Computed values

Zr2CN (P4/mmm), (110) surface, 7.0 Å film / RPBE / work function 2.7 eV
WZrSi<sub>2</sub>, (010)-cut slab, about 10 Å thick (on the ordered crystal's own axes), with Ta for the outermost Zr / DFT-r2SCAN / work function 4.1 eV
Co<sub>2</sub>NiCu<sub>2</sub> (Immm, orthorhombic), (001) surface, 12.4 Å film / DFT-PBEsol / work function 4.4 eV
hcp Y (P63/mmc), (10-10) surface, 9.3 Å film / DFT (LDA) / work function 3.4 eV; vs lab value: Y (P63/mmc): work function = 3.07 eV (thermionic)
Sb<sub>2</sub>Se<sub>2</sub>Te, silicon atom occupying an antimony lattice site (SiSb) (next to 6 Se) in a sheet, under -1.6% of biaxial strain in its plane, 7.14% Si / PW91 (remark: doubtful) / work function 4.7 eV
B20 CoSi, (001) surface, 8.8 Å film / DFT-PBEsol / work function 4.6 eV; vs lab value: CoSi (P213): work function = 4.87 eV (polycrystal)
ordered NiGe<sub>0.5</sub>Si<sub>0.5</sub> (P2<sub>1</sub>/m, monoclinic), (010) surface, 6.8 Å film / DFT-r2SCAN / work function 4.7 eV
TiGaSb (Fdd2, orthorhombic), (100) surface, 6.6 Å film / rev-vdW-DF2 / work function 4.3 eV
HfTa<sub>2</sub>C<sub>3</sub> (I4/mmm, tetragonal), (001) surface, 13.5 Å film / rev-vdW-DF2 / work function 3.9 eV
Ru<sub>2</sub>CSi (P2<sub>1</sub>, monoclinic), (100) surface, 13.2 Å film / DFT-PBEsol / work function 4.5 eV
L12 Ni<sub>3</sub>Pd, (111) surface, 4.2 Å film / DFT-r2SCAN / work function 5.0 eV
ordered Hf<sub>0.5</sub>Zr<sub>0.5</sub>N (P4/mmm, tetragonal), (110) surface, 4.6 Å film / DFT-PBE / work function 2.8 eV